DFT results

r²SCAN+rVV10 predicts that WCl₆ on Si(111) terminated by one H atom per surface Si atom (not dissociated, surface concentration 0.87E14 cm-2) (remark: not checked against measurements; the gap nearly closes, so it's sensitive to the cell and method) has an adsorption energy, defined as E(adsorbate/surface) − E(surface) − E(free adsorbate) of -0.45 eV.
HSE06//r²SCAN+rVV10 gives the reaction O(surface) + 1/2 S2(g) → S(surface) + 1/2 O2(g) on initially bare rutile TiO2(110), after replacing 5.2 O per nm² by S (1.15 nm² surface cell) (remark: not checked against measurements; sensitive to the slab's thickness) a mean ΔE_rxn from zero up to this coverage of 2.36 eV.
r²SCAN + one-dimensional multiphonon theory with HSE06 coupling predicts that the V_{O}–Ga_{Al} pair in corundum (Al₂O₃) (net magnetization 0 μB (q = +2), 1 μB (q = +1), metastable geometry for q = +2) (remark: one charge is never the lowest (negative U); other routes probably dominate; such values missed their lab check badly, and real capture can be far faster) has a hole trapping cross-section at 300 K, direct multiphonon mechanism, trap charge +1 before capture of 2.4e-21 cm².
PBEsol on HSE06 geometries gives the Sc_{Hf}–F_{O} pair in HfO₂ (space group Pca2₁) (charge +1, spin 1/2, on the O site with 3 Hf at a mean 2.10 Å, about C1 symmetry, nucleus: O with 4 Hf at 2.14 to 2.24 Å, 2.69 Å from the atom with the most spin) (remark: a lower, rearranged state exists; the electron may be partly the host's own) an isotropic part of the ¹⁷O hyperfine tensor of -0.08 MHz, an electron–nuclear dipolar coupling constant T for ¹⁷O (A∥ = A_iso + 2T) of -3.52 MHz, a ¹⁷O quadrupole coupling constant of -1.63 MHz and a Voronoi spin population of the atom of 0.020 electrons.
r²SCAN gives interstitial H in amorphous In-Si-Zn-O with an In:Si:Zn atomic ratio of 3:1:2 (+1 charge state, OH with O bonded to Zn×2 (1.95/2.02 Å) and In (2.30 Å), d(H···O) = 1.58 Å to the next O) (remark: a learned potential made the glass; this method's wavenumbers just missed their lab check) a calculated harmonic O-H stretch frequency of 2577 cm^-1, a d(O–H) of 1.027 angstrom and a Bader charge on H of 0.63 e.
r²SCAN molecular dynamics gives the recoil ejection of H from the surface of Si0.5Ge0.5(100)-(2×1), with one H on each dimer atom, then modified (added HCl: 3.3 per nm²) (kick along the outward normal to the H atom, which has 1 H-Ge bond to the surface and lies 2.10 Å below the highest atom, 1.22 nm² cell at 0 K) (remark: not checked against measurements; from the kinematics of one elastic head-on hit from behind, so not a sputtering threshold) a binary-collision lower limit on the He ion energy needed for the threshold recoil of 5.06 eV, a binary-collision lower limit on the Ne ion energy needed for the threshold recoil of 17.9 eV, a binary-collision lower limit on the Ar ion energy needed for the threshold recoil of 33.8 eV, a binary-collision lower limit on the Kr ion energy needed for the threshold recoil of 69.2 eV, a binary-collision lower limit on the Xe ion energy needed for the threshold recoil of 107 eV and a knock-on threshold (incident electron energy) of 1.49 keV.
HSE predicts that the V_{In}–S_{P} pair in zinc-blende InP (charge 0, spin 1, about Cs symmetry, nucleus: In with 4 P at 2.54 to 2.57 Å, 2.56 Å from the atom with the most spin, mean of 2 alike) (remark: the ground state is unsure; the isotropic part lacks core polarization) has a smallest-magnitude principal component of the indium-115 hyperfine interaction of -51.8 MHz, a principal ¹¹⁵In hyperfine coupling constant of intermediate magnitude of -53.0 MHz and a largest-magnitude principal value of the ¹¹⁵In hyperfine tensor of -55.5 MHz.
PBEsol ΔSCF on HSE06 geometries predicts that a Ga atom (bonded to 2 O at 1.78 to 1.95 Å and 2 N at 1.92 to 1.93 Å; 2.0 Å from the defect's centre; 0.7 Å into the GaN from the interface at the Ga face (0001) of GaN) at an N vacancy (charge -1; 1.3 Å into the GaN from the interface at the Ga face (0001) of GaN) in a stack of SiO2 on the polar faces of GaN (remark: atoms' shifts narrowly missed their lab check; one small model of the interface; atoms move off their sites) has a Ga 2p BE shift (reference: mean line position inside defect-free GaN) of -0.43 eV, an initial-state contribution to the Ga 2p core-level shift relative to the mean line position inside defect-free GaN of -0.81 eV and a Ga 2p core-level shift due to final-state screening, measured from the interior average of the GaN with the defect absent of 0.38 eV.
optB88-vdW on rev-vdW-DF2 geometries gives an ordered monolayer of the amine C4H11N (R-NH2 → RNH2*, R = butyl) on bare Ag(111) (4.63 molecules per nm², 1 per cell) (remark: not checked against measurements; noisy by about 0.05 eV) a work function Φ of the uncoated substrate of 4.78 eV.
RPBE predicts that W/Zn(2 ML)/Cu(111) (single adatom, pseudomorphic film) (remark: the same calculation in r2SCAN+rVV10 missed its lab check on metal adatoms; the adatom is metastable, as it's lower once it enters or rearranges the surface; functionals disagree on its spin; the added element's arrangement is assumed) has an energy of adsorption from the free atom (negative for stable adsorption) of -2.740 eV.
HSE06 on r²SCAN geometries gives a Zn atom (bonded to 5 O; to 4 O without the defect; 2.65 Å from the defect) at interstitial H (charge -1; as a hydroxyl; nearest metals Ga at 2.3 Å, Zn at 2.6 Å, Zn at 2.7 Å, Ga at 2.7 Å and Ga at 3.4 Å) in amorphous oxide of Ga and Zn in the atomic ratio 1:5 (remark: such values missed their lab check; a learned potential made the glass; metals trap two of the electrons, and in HSE06 such forms are almost never as stable as charge +1) a zinc-67 quadrupolar coupling C_Q of -15.6 MHz.
r²SCAN+rVV10//rev-vdW-DF2 predicts that the reaction Ni(CH2CHCH2)(Cp)* → Ni(CH2CHCH2)* + (Cp)* on Ni-terminated δ-Ni2Si(100) (axes b < a < c) precovered with 13.4 Si per nm² (surface cell area 1.05 nm²) (remark: the same calculation in rev-vdW-DF2 missed its lab check on clean surfaces' barriers; DFT didn't follow the whole path) has a transition-state level on the energy profile, with the gas-phase reactant as zero of -2.06 eV.
HSE06 on r²SCAN+rVV10 geometries gives AlN in the flat-layer P6_3/mmc-type hexagonal structure (planarity imposed), with Be on 16.7% and Ti on 16.7% of cation sites (fully relaxed, single Al₃₂Be₈Ti₈N₄₈ SQS) (remark: this method missed its lab check) a calculated band gap (counting any defect levels) of 1.39 eV.
r²SCAN predicts that an In atom (bonded to 6 O; 3.81 Å from the defect) at an O vacancy (charge +2; the missing O was bonded to 2 In and 2 Zn; nearest metals Zn at 2.3 Å, In at 2.3 Å, In at 2.4 Å, Zn at 2.9 Å and Zn at 3.2 Å) in amorphous In-Ga-Zn oxide (In:Ga:Zn = 1:1:2) (remark: not checked against measurements; a learned potential made the glass; includes a lasting rearrangement of the glass; without the cell's charged background, about 0.2 eV higher per unit of positive charge; with the core hole its sign may differ) has an initial-state indium 1s core-electron binding energy minus its mean value in the film without defects of 0.06 eV and a change in the atom's initial-state In 1s binding energy on introducing the defect of 0.23 eV.
HSE06-D3//r²SCAN+rVV10 gives octafluorocyclobutane adsorbed on bare β-Si3N4(0001) (coverage 0.67 per nm², reacted: split into C4F5 (on N and Si) and 3 × F (on Si), 3 C-F bonds opened) (remark: not checked against measurements; the surface is metastable, as it has a lower form; other products may be lower) an energy change on reactive adsorption of the gas-phase molecule (negative if exothermic) of -6.99 eV.
HSE06 on r²SCAN+rVV10 geometries gives ZnO:S (wurtzite, 2.08% of anion sites substituted) (Zn₄₈O₄₇S supercell, zero stress) (remark: this method missed its lab check) a calculated band gap (counting any defect levels) of 2.46 eV.
r²SCAN+rVV10 gives the reaction Si-H + HBr → Si-Br + H2 of one molecule with one Si-H bond in hydrogenated amorphous Si network (H₁₂Si₁₀₈) in which 10% of the atoms are H (minimum from a search over such bonds) (remark: barely checked against measurements; a learned potential made the glass; some cells of the glass have a lower form; probably about 0.2 eV too low, to judge by coupled cluster on molecules; the molecule may have easier ways to react; a higher saddle may lie on the way) an energy of the activated complex relative to the free gas and the bare glass of 0.06 eV.
PBEsol on HSE06 geometries gives the V_{Mg}–Na_{Mg} pair in rock-salt MgO (charge +1, spin 2, about C2v symmetry, nucleus: O with 5 Mg at 2.12 to 2.23 Å, 2.91 Å from the atom with the most spin, mean of 2 alike) an isotropic part of the ¹⁷O hyperfine tensor of -6.07 MHz, an electron–nuclear dipolar coupling constant T for ¹⁷O (A∥ = A_iso + 2T) of -15.5 MHz, a ¹⁷O quadrupole coupling constant of -7.10 MHz and a Voronoi spin population of the atom of 0.494 electrons.
HSE06 on r²SCAN geometries gives Nb on Si's site at the Si core of the basal 90° Shockley partial in CSi (space group P6₃mc) (4H polytype, Burgers vector 1/3⟨1-100⟩, line along ⟨11-20⟩, glide plane (0001), core structure: glide set, with the double-period reconstruction, one defect per 12.3 Å of line) (remark: the same calculation in r2SCAN missed its lab check in Si) a binding energy to the dislocation in charge state +1 (positive = attractive) of 1.00 eV, a binding energy to the dislocation in charge state 0 (positive = attractive) of 1.50 eV and a binding energy to the dislocation in charge state -1 (positive = attractive) of 1.68 eV.
LAK on r²SCAN geometries predicts that a Zn atom (bonded to 4 O at 1.94 to 2.08 Å) in amorphous oxide of In and Zn in the atomic ratio 1:5 (quenched structure 3, no defects) (remark: such values missed their lab check; a learned potential made the glass) has a zinc-67 quadrupolar coupling C_Q of 23.8 MHz.
HSE06+D3(BJ)//r²SCAN+rVV10 gives a 2-atom In cluster on bare wurtzite ZnO(10-10) (unreacted with the surface) (remark: the same calculation in r2SCAN+rVV10 missed its lab check; the program warned about an electronic state; the heaped form may be barely stable, or a saddle) an E(heaped or upright) − E(flat-lying) of 1.36 eV.
r²SCAN+rVV10 gives a C atom (in C6H18N3Ta; bonded to 3 H and N; one of 6 alike) of the adsorbed product of the step O-Ta(NMe2)4* + H → O-Ta(NMe2)3* + HNMe2 (earlier: Ta(NMe2)5 binds at O-H and loses NMe2 as HNMe2) on silanol-terminated SiO₂ (α-cristobalite, (101) face) with 4.9 single ≡Si–OH sites per nm² (θ = 0.61 nm⁻²) (remark: the product may have lower forms) a minimum C–H bond length of 1.09 angstrom, a longest C–H bond length of 1.10 angstrom, a r(C-N) of 1.46 angstrom and a Δz above the uppermost heavy atom of the adsorbate-free surface of 2.7 angstrom.
DD-PBE0 on HSE06 geometries predicts that Y on Hf's site in HfZrO4 (space group Pc) (polar orthorhombic phase, Hf and Zr in alternate (001) planes, charge 0, spin 1/2, about C1 symmetry, nucleus: Y with 7 O at 2.15 to 2.43 Å, part of the defect, 4.66 Å from the atom with the most spin) (remark: a lower, rearranged state exists; the defect's images may have set the spin's place; the isotropic part lacks core polarization) has a ⁸⁹Y isotropic hyperfine coupling constant of -2.78 MHz and an axial component b of the ⁸⁹Y hyperfine tensor (where A∥ = a + 2b) of -1.50 MHz.
r²SCAN predicts that an excess Pt atom in non-crystalline TiSi (seeded in the largest open-volume sites and relaxed, site-averaged) (remark: a learned potential made the glass) has a Pt Bader charge at the local minimum of -1.99 e, a Pt Bader volume at the local minimum of 22.2 Å3, an atomic magnetic moment of Pt at a local energy minimum of 0 μ_B and a distance from Pt to its nearest neighbor at rest of 2.35 angstrom.